Task: estimate the r2SCAN result for Ir3La (space group #166).
Answer: La-5d N(EF) per eV per La atom 0.27, La-4f N(EF) per eV per La atom 0.065 and Ir-5d N(EF) per eV per Ir atom 0.87